First-principles data

Formula, Space group, Case, Method, Work function Φ [eV]
(100)-oriented AlSr₂O₄ surface, "I4/mmm, tetragonal", film 9.4 angstroms in thickness, DFT (PBEsol), 4.92